Computed values

In-Zn-O in the amorphous phase (In:Zn at. ratio 1:3), In atom (bonded to 6 O; 3.16 Å from the defect) at interstitial H (charge -1; as H on metal; nearest metals Zn at 1.6 Å, In at 1.9 Å, Zn at 2.7 Å, Zn at 3.0 Å and Zn at 3.1 Å) by r2SCAN (remark: not checked against measurements; a learned potential made the glass; usually not the lowest form at this charge; without the cell's charged background, about 0.2 eV higher per unit of positive charge; with the core hole its sign may differ) -> In 1s binding energy shift without final-state effects, relative to the In average in the defect-free film -0.07 eV, initial-state indium 1s core-electron binding energy minus that of the same atom without the defect -0.20 eV
amorphous oxide with a metal composition of In:Ga:Zn = 2:3:1, O atom (bonded to 2 In and 2 Zn; 3.99 Å from the defect) at an O vacancy (charge +2; the missing O was bonded to 1 In, 2 Ga and 1 Zn; nearest metals Zn at 2.2 Å, Ga at 2.3 Å, Ga at 2.3 Å, In at 2.5 Å and Ga at 3.3 Å) by HSE06 on r2SCAN geometries (remark: such values missed their lab check; a learned potential made the glass; includes a lasting rearrangement of the glass) -> ¹⁷O quadrupole coupling C_Q (eQV_zz/h) 1.06 MHz
MgZnO2 (Pmc21), C on O's site, an ordered alloy, on the 2a site with 2 Mg + 2 Zn neighbours at a mean 1.98 Å by G0W0 from r2SCAN + r2SCAN relaxation energies (remark: an unsure finite-size correction; a charge may not be stable; the host's gap may be too narrow; the carriers probably lie mostly on the host's atoms; not converged with the cell's size; not checked against measurements) -> (+3/+4) transition level above the valence band 2.06 eV, (+2/+3) triple donor level above the valence band 2.09 eV
sapphire (Al2O3), interstitial H atom adjacent to Zr replacing Al, lowest-energy structure taken separately for each charge by DD-r2SCAN (remark: the pair may not be bound; not checked against measurements) -> (0/+2) transition level above the valence band 5.31 eV, pressure coefficient of the energy separation from the VBM up to the (+2/0) level -10 meV/GPa, d[E_C − ε(+2/0)]/dP 60 meV/GPa
rutile SnO2 (P42/mnm), Hg replacing Sn, total magnetic moment 1 μB for q = -1 and 0 μB for q = -2 by r2SCAN (remark: such values missed their lab check) -> emission linewidth at 0 K for hole capture by the -2 charge state 0.43 eV
gaseous Ir(NMe2)3, name: tris(dimethylamido)iridium by binary-encounter-Bethe (BEB) theory on G0W0 levels//ωB97X-D3(BJ) (remark: not checked against measurements) -> total electron-impact ionization cross section Q_ion(8 eV) 0.618 Å², total electron-impact ionization cross section Q_ion(10 eV) 2.53 Å², total electron-impact ionization cross section Q_ion(12 eV) 4.56 Å², total electron-impact ionization cross section Q_ion(15 eV) 8.29 Å², total electron-impact ionization cross section Q_ion(20 eV) 16.0 Å², total electron-impact ionization cross section Q_ion(30 eV) 26.6 Å²
bixbyite In2O3 (Ia-3), F on O's site next to a vacancy of In, on the In site with 6 O neighbours at a mean 2.19 Å, net spin 1 μB at charge -1 and 0 μB at charge -2 by DD-r2SCAN (remark: one charge is never the lowest (negative U); such values missed their lab check) -> reorganisation energy λ for q = -1, starting at the q = -2 equilibrium geometry 1.15 eV, Huang–Rhys factor S for relaxation in charge state -1 from the geometry of charge state -2 38, effective phonon frequency ħΩ for charge state -1 in the -1/-2 configuration coordinate diagram 26 meV, reorganisation energy λ for q = -2, starting at the q = -1 equilibrium geometry 1.27 eV, Huang–Rhys factor S for relaxation in charge state -2 from the geometry of charge state -1 38, effective phonon frequency ħΩ for charge state -2 in the -1/-2 configuration coordinate diagram 30 meV
alpha-AlF3(11-20), ligand transfer F* + SiHCl(CH3)2 → Cl* + SiHF(CH3)2, which hands Cl to a top Al atom (originally bonded to 5 F), 1.39 nm² surface cell by RPBE//r2SCAN+rVV10 (remark: not checked against measurements; the ligand ends on another atom) -> energy of the separated products relative to the most strongly bound state found 0.57 eV